r2SCAN + one-dimensional multiphonon theory with HSE06 coupling run on monoclinic zirconium oxide, N(i), net spin 1 μB at charge +2 and 0 μB at charge +1 (remark: the host also self-traps holes; from an extrapolated curve; depends on where the coupling is taken; such values missed their lab check badly, and real capture can be far faster) finished: σ_p(T = 300 K) for direct multiphonon capture of a hole at a defect of charge +1 = 2.3e-16 cm²
HSE06 + one-dimensional multiphonon theory run on ordered Hf0.5Zr0.5O2 (Pc), H(i)-Ta(Hf) pair, net spin 1 μB at charge -1 and 0 μB at charge -2, in a metastable form at charge -1 (remark: a lower electronic state was found; such values missed their lab check badly, and real capture can be far faster) finished: direct nonradiative multiphonon electron capture cross section at T = 300 K, initial charge state -1 = 3.2e-16 cm², direct nonradiative multiphonon electron capture cross section at T = 150 K, initial charge state -1 = 9.9e-17 cm², direct nonradiative multiphonon electron capture cross section at T = 450 K, initial charge state -1 = 5e-16 cm², electron capture coefficient C_n at 300 K by direct multiphonon capture, initial charge state -1 = 2.7e-09 cm³/s, E_σ for electron capture near 300 K, initial charge state q = -1 = 0.03 eV
HSE06 + one-dimensional multiphonon theory run on tetragonal strontium titanium oxide, Cr(Ti), net spin 1 μB at charge +1 and 2 μB at charge 0 (remark: the carrier changes its orbital on the way; depends on the cell's size; may include a distortion of the host itself; other routes probably dominate; such values missed their lab check badly, and real capture can be far faster) finished: direct nonradiative multiphonon electron capture cross section at T = 300 K, initial charge state +1 = 2.5e-19 cm², direct nonradiative multiphonon electron capture cross section at T = 150 K, initial charge state +1 = 8.9e-20 cm², direct nonradiative multiphonon electron capture cross section at T = 450 K, initial charge state +1 = 7.9e-19 cm², electron capture coefficient C_n at 300 K by direct multiphonon capture, initial charge state +1 = 2.9e-12 cm³/s, E_σ for electron capture near 300 K, initial charge state q = +1 = 0.06 eV
HSE06 + one-dimensional multiphonon theory run on beta-Ga2O3 (C2/m), F on O's site next to a vacancy of Ga, on the Ga site with 4 O neighbours at a mean 1.84 Å and the O site with 3 Ga neighbours at a mean 1.91 Å, net spin 1 μB at charge -1 and 0 μB at charge -2, in a metastable form at charge -2 (remark: such values missed their lab check badly, and real capture can be far faster) finished: direct nonradiative multiphonon electron capture cross section at T = 300 K, initial charge state -1 = 2.1e-18 cm², direct nonradiative multiphonon electron capture cross section at T = 150 K, initial charge state -1 = 4.3e-19 cm², direct nonradiative multiphonon electron capture cross section at T = 450 K, initial charge state -1 = 5.1e-18 cm², electron capture coefficient C_n at 300 K by direct multiphonon capture, initial charge state -1 = 4.7e-11 cm³/s, E_σ for electron capture near 300 K, initial charge state q = -1 = 0.06 eV
HSE06 + one-dimensional multiphonon theory run on beta-silicon nitride, V(N)-Ti(Si) pair, on the N site with 3 Si neighbours at a mean 1.74 Å, net spin 1 μB at charge -2 and 2 μB at charge -3 (remark: the spin is unsure; the repulsion is overstated; such values missed their lab check badly, and real capture can be far faster) finished: direct nonradiative multiphonon electron capture cross section at T = 300 K, initial charge state -2 = 2.6e-21 cm², direct nonradiative multiphonon electron capture cross section at T = 150 K, initial charge state -2 = 6.9e-23 cm², direct nonradiative multiphonon electron capture cross section at T = 450 K, initial charge state -2 = 1.5e-20 cm², electron capture coefficient C_n at 300 K by direct multiphonon capture, initial charge state -2 = 3.6e-14 cm³/s, E_σ for electron capture near 300 K, initial charge state q = -2 = 0.12 eV
HSE06 + one-dimensional multiphonon theory run on zinc-blende ZnS (F-43m), vanadium (V, which isn't a vacancy) on Zn's site, net spin 2 μB at charge +1 and 3 μB at charge 0 (remark: from an extrapolated curve; other routes probably dominate; such values missed their lab check badly, and real capture can be far faster) finished: direct nonradiative multiphonon electron capture cross section at T = 300 K, initial charge state +1 = 6e-22 cm², direct nonradiative multiphonon electron capture cross section at T = 150 K, initial charge state +1 = 1.9e-24 cm², direct nonradiative multiphonon electron capture cross section at T = 450 K, initial charge state +1 = 3.1e-20 cm², electron capture coefficient C_n at 300 K by direct multiphonon capture, initial charge state +1 = 1.6e-14 cm³/s, E_σ for electron capture near 300 K, initial charge state q = +1 = 0.25 eV
HSE06 + one-dimensional multiphonon theory run on zinc-blende ZnSe (F-43m), Au on Zn's site, net spin 1 μB at charge 0 and 0 μB at charge -1 (remark: from an extrapolated curve; other routes probably dominate; such values missed their lab check badly, and real capture can be far faster) finished: σ_p(T = 300 K) for direct multiphonon capture of a hole at a defect of charge -1 = 7.5e-18 cm², σ_p(T = 150 K) for direct multiphonon capture of a hole at a defect of charge -1 = 9.3e-20 cm², σ_p(T = 450 K) for direct multiphonon capture of a hole at a defect of charge -1 = 9.5e-17 cm², direct multiphonon rate coefficient for hole capture at T = 300 K into the defect with initial charge q = -1 = 9.1e-11 cm³/s, E_a of the hole-capture cross-section σ_p(T) around 300 K (initial charge state q = -1) = 0.17 eV
r2SCAN + one-dimensional multiphonon theory with HSE06 coupling run on wurtzite aluminum nitride, V(N)-B(Al) pair, net spin 1 μB at charge -2 and 0 μB at charge -3, in a metastable form at charge -2 (remark: it has rearranged away from the named sites; one charge is never the lowest (negative U); the same atoms are lower as another defect; such values missed their lab check badly, and real capture can be far faster) finished: direct nonradiative multiphonon electron capture cross section at T = 300 K, initial charge state -2 = 2.1e-20 cm²
DD-r2SCAN + one-dimensional multiphonon theory with HSE06 coupling run on monoclinic hafnium dioxide (P2_1/c), Lu(Hf)-Lu(Hf) pair, net spin 1 μB at charge -1 and 0 μB at charge -2, in a metastable form at charge -1 (remark: one charge is never the lowest (negative U); the pair isn't bound at some charges; the carrier changes its orbital on the way; the host also self-traps holes; from an extrapolated curve; near or past the s-wave limit, so it only shows fast capture; such values missed their lab check badly, and real capture can be far faster) finished: σ_p(T = 300 K) for direct multiphonon capture of a hole at a defect of charge -2 = 6.7e-12 cm²
HSE06 + one-dimensional multiphonon theory run on wurtzite zinc(II) oxide (P6_3mc), Te(O), net spin 1 μB at charge +1 and 0 μB at charge 0 (remark: from an extrapolated curve; depends on where the coupling is taken; such values missed their lab check badly, and real capture can be far faster) finished: σ_p(T = 300 K) for direct multiphonon capture of a hole at a defect of charge 0 = 3.1e-16 cm², σ_p(T = 150 K) for direct multiphonon capture of a hole at a defect of charge 0 = 3.2e-16 cm², σ_p(T = 450 K) for direct multiphonon capture of a hole at a defect of charge 0 = 3.1e-16 cm², direct multiphonon rate coefficient for hole capture at T = 300 K into the defect with initial charge q = 0 = 2.8e-09 cm³/s, E_a of the hole-capture cross-section σ_p(T) around 300 K (initial charge state q = 0) = 0.00 eV
DD-r2SCAN + one-dimensional multiphonon theory with HSE06 coupling run on IGZO (P2/m), V(Ga)-Hf(In) pair, with its cations ordered, on the In site with 6 O neighbours at a mean 2.19 Å, net spin 1 μB at charge +1 and 2 μB at charge 0, in a metastable form at charge +1 (remark: may be a broken-symmetry spin state; one charge is never the lowest (negative U); the carrier's state changes on the way, so the curve is extrapolated; the carrier changes its orbital on the way; from an extrapolated curve; other routes probably dominate; such values missed their lab check badly, and real capture can be far faster) finished: direct nonradiative multiphonon electron capture cross section at T = 300 K, initial charge state +1 = 7.5e-22 cm²
r2SCAN + one-dimensional multiphonon theory with HSE06 coupling run on silicon-I, Te(Si)-Bi(Si) pair, net spin 0 μB at charge +1 and 1 μB at charge 0 (remark: it has rearranged away from the named sites; depends on the cell's size; from an extrapolated curve; near or past the s-wave limit, so it only shows fast capture; such values missed their lab check badly, and real capture can be far faster) finished: direct nonradiative multiphonon electron capture cross section at T = 300 K, initial charge state +1 = 3e-13 cm²
DD-r2SCAN + one-dimensional multiphonon theory with HSE06 coupling run on α-aluminium oxide (R-3c), H(i)-Mg(Al) pair, net spin 1 μB at charge -1 and 0 μB at charge -2, in a metastable form at charge -1 (remark: one charge is never the lowest (negative U); the pair isn't bound at some charges; such values missed their lab check badly, and real capture can be far faster) finished: direct nonradiative multiphonon electron capture cross section at T = 300 K, initial charge state -1 = 3.8e-17 cm²
r2SCAN + one-dimensional multiphonon theory with HSE06 coupling run on c-indium sesquioxide, Na(In), on the In site with 6 O neighbours at a mean 2.18 Å, net spin 1 μB at charge -1 and 0 μB at charge -2 (remark: one charge is never the lowest (negative U); the host also self-traps holes; from an extrapolated curve; near or past the s-wave limit, so it only shows fast capture; such values missed their lab check badly, and real capture can be far faster) finished: σ_p(T = 300 K) for direct multiphonon capture of a hole at a defect of charge -2 = 3.6e-14 cm²
HSE06 + one-dimensional multiphonon theory run on zinc-blende GaAs (F-43m), S on As's site next to a vacancy of Ga, net spin 2 μB at charge 0 and 1 μB at charge -1 (remark: the spin is unsure; from an extrapolated curve; near or past the s-wave limit, so it only shows fast capture; such values missed their lab check badly, and real capture can be far faster) finished: σ_p(T = 300 K) for direct multiphonon capture of a hole at a defect of charge -1 = 2.4e-13 cm², σ_p(T = 150 K) for direct multiphonon capture of a hole at a defect of charge -1 = 4.8e-13 cm², σ_p(T = 450 K) for direct multiphonon capture of a hole at a defect of charge -1 = 1.5e-13 cm², direct multiphonon rate coefficient for hole capture at T = 300 K into the defect with initial charge q = -1 = 3.6e-06 cm³/s, E_a of the hole-capture cross-section σ_p(T) around 300 K (initial charge state q = -1) = -0.03 eV
r2SCAN + one-dimensional multiphonon theory with HSE06 coupling run on C (Fd-3m), Sn on C's site next to a vacancy of C, net spin 1 μB at charge +1 and 2 μB at charge 0 (remark: from an extrapolated curve; other routes probably dominate; such values missed their lab check badly, and real capture can be far faster) finished: σ_p(T = 300 K) for direct multiphonon capture of a hole at a defect of charge 0 = 1.2e-17 cm²
DD-r2SCAN + one-dimensional multiphonon theory with HSE06 coupling run on alpha-gallium(III) nitride, Sc(Ga)-F(N) pair, net spin 0 μB at charge +2 and 1 μB at charge +1 (remark: one charge is never the lowest (negative U); one vibration describes it poorly; such values missed their lab check badly, and real capture can be far faster) finished: σ_p(T = 300 K) for direct multiphonon capture of a hole at a defect of charge +1 = 5.8e-23 cm²
DD-r2SCAN + one-dimensional multiphonon theory with HSE06 coupling run on rutile (titania), Hg(Ti), net spin 0 μB at charge 0 and 1 μB at charge -1, in a metastable form at charge 0 (remark: one charge is never the lowest (negative U); depends on the cell's size; the host also self-traps holes; other routes probably dominate; such values missed their lab check badly, and real capture can be far faster) finished: σ_p(T = 300 K) for direct multiphonon capture of a hole at a defect of charge -1 = 2e-18 cm²
HISS + one-dimensional multiphonon theory with HSE06 coupling run on quartz (silicon dioxide) (P3_221), F(O)-C(Si) pair, net spin 1 μB at charge 0 and 0 μB at charge -1, in a metastable form at charge -1 (remark: it has rearranged away from the named sites; such values missed their lab check badly, and real capture can be far faster) finished: direct nonradiative multiphonon electron capture cross section at T = 300 K, initial charge state 0 = 3.1e-14 cm²
HSE06 + one-dimensional multiphonon theory run on cassiterite (stannic oxide), Ag(Sn), net spin 1 μB at charge 0 and 2 μB at charge -1 (remark: such values missed their lab check badly, and real capture can be far faster) finished: direct nonradiative multiphonon electron capture cross section at T = 300 K, initial charge state 0 = 1.1e-17 cm², direct nonradiative multiphonon electron capture cross section at T = 150 K, initial charge state 0 = 1.1e-17 cm², direct nonradiative multiphonon electron capture cross section at T = 450 K, initial charge state 0 = 1.2e-17 cm², electron capture coefficient C_n at 300 K by direct multiphonon capture, initial charge state 0 = 2.6e-10 cm³/s, E_σ for electron capture near 300 K, initial charge state q = 0 = 0.00 eV
DD-r2SCAN + one-dimensional multiphonon theory with HSE06 coupling run on 4H-SiC (P63mc), As on Si's site next to P on C's site, on the hexagonal site of C and the quasi-cubic site of Si, net spin 1 μB at charge +1 and 0 μB at charge 0 (remark: one charge is never the lowest (negative U); the same atoms are lower as another defect; from an extrapolated curve; near or past the s-wave limit, so it only shows fast capture; such values missed their lab check badly, and real capture can be far faster) finished: direct nonradiative multiphonon electron capture cross section at T = 300 K, initial charge state +1 = 1e-13 cm²
HISS + one-dimensional multiphonon theory with HSE06 coupling run on cubic scandium(III) oxide, Al(Sc), on the Sc site with 6 O neighbours at a mean 2.12 Å, net spin 1 μB at charge +1 and 0 μB at charge 0, in a metastable form at charge +1 (remark: from an extrapolated curve; near or past the s-wave limit, so it only shows fast capture; such values missed their lab check badly, and real capture can be far faster) finished: σ_p(T = 300 K) for direct multiphonon capture of a hole at a defect of charge 0 = 3.4e-15 cm²
HSE06 + one-dimensional multiphonon theory run on cubic calcium fluoride, O(F), net spin 1 μB at charge 0 and 0 μB at charge -1 (remark: from an extrapolated curve; other routes probably dominate; such values missed their lab check badly, and real capture can be far faster) finished: σ_p(T = 300 K) for direct multiphonon capture of a hole at a defect of charge -1 = 3.9e-22 cm², σ_p(T = 150 K) for direct multiphonon capture of a hole at a defect of charge -1 = 1.8e-23 cm², σ_p(T = 450 K) for direct multiphonon capture of a hole at a defect of charge -1 = 8.2e-21 cm², direct multiphonon rate coefficient for hole capture at T = 300 K into the defect with initial charge q = -1 = 2.5e-15 cm³/s, E_a of the hole-capture cross-section σ_p(T) around 300 K (initial charge state q = -1) = 0.18 eV
HSE06 + one-dimensional multiphonon theory run on A-lanthanum(III) oxide, C(La), net spin 1 μB at charge +2 and 0 μB at charge +1 (remark: the same atoms are lower as another defect; the host also self-traps holes; from an extrapolated curve; such values missed their lab check badly, and real capture can be far faster) finished: σ_p(T = 300 K) for direct multiphonon capture of a hole at a defect of charge +1 = 2.5e-17 cm², σ_p(T = 150 K) for direct multiphonon capture of a hole at a defect of charge +1 = 4.2e-18 cm², σ_p(T = 450 K) for direct multiphonon capture of a hole at a defect of charge +1 = 5.6e-17 cm², direct multiphonon rate coefficient for hole capture at T = 300 K into the defect with initial charge q = +1 = 2e-10 cm³/s, E_a of the hole-capture cross-section σ_p(T) around 300 K (initial charge state q = +1) = 0.06 eV